AsCdP (#160) by PBEsol → mass per unit volume 6.026 g/cm^3, average nearest-neighbor distance ⟨d<sub>NN</sub>⟩ 2.579 Å, cell length a 3.508 Å, lattice parameter c 16.93 Å, ⟨d⟩ from the Cd site to its 12 NNs 3.225 Å
As<sub>5</sub>B<sub>2</sub>In<sub>4</sub>Sb (#156) by r²SCAN → mass per unit volume 5.513 g/cm^3, average nearest-neighbor distance ⟨d<sub>NN</sub>⟩ 2.402 Å, cell length a 4.082 Å, lattice parameter c 20.39 Å, ⟨d⟩ from the In site to its 4 NNs 2.620 Å
rock-salt CoO, biaxially strained by +1.6% in the (110) plane by PBEsol (remark: not the ground state) → mass per unit volume 6.944 g/cm^3, average nearest-neighbor distance ⟨d<sub>NN</sub>⟩ 2.061 Å, minimum first-shell distance around Co 2.061 Å, longest Co bond length in the first coordination shell 2.113 Å, out-of-plane strain ε<sub>⊥</sub> for the (110) orientation -3.497 % [experiment: unstrained CoO (Fm-3m): density = 6.44 g/cm³ (single crystal, 298 K)]
LaSb2O4Cl (P4/mmm) by PBEsol → mass per unit volume 6.172 g/cm^3, average nearest-neighbor distance ⟨d<sub>NN</sub>⟩ 2.346 Å, cell length a 3.836 Å, lattice parameter c 8.811 Å, ⟨d⟩ from the La site to its 8 NNs 2.458 Å
Sn3Ge5 (P-43m) by r²SCAN → mass per unit volume 5.475 g/cm^3, average nearest-neighbor distance ⟨d<sub>NN</sub>⟩ 2.559 Å, cell length a 6.020 Å, ⟨d⟩ from the Sn site to its 4 NNs 2.640 Å
TiCrFe2Ir2Al2 (P-4m2) by PBEsol (remark: not the ground state) → mass per unit volume 10.64 g/cm^3, average nearest-neighbor distance ⟨d<sub>NN</sub>⟩ 2.537 Å, cell length a 4.149 Å, lattice parameter c 5.894 Å, ⟨d⟩ from the Cr site to its 8 NNs 2.531 Å
AuMn<sub>5</sub>Pt<sub>4</sub> (#123), AFM stacking of FM (100) layers by r²SCAN → mass per unit volume 13.76 g/cm^3, average nearest-neighbor distance ⟨d<sub>NN</sub>⟩ 2.708 Å
ordered NbMoSe<sub>0.5</sub>Te<sub>3.5</sub> (#156) by rev-vdW-DF2 → mass per unit volume 7.382 g/cm^3, average nearest-neighbor distance ⟨d<sub>NN</sub>⟩ 2.739 Å, cell length a 3.567 Å, lattice parameter c 27.56 Å, ⟨d⟩ from the Nb site to its 6 NNs 2.790 Å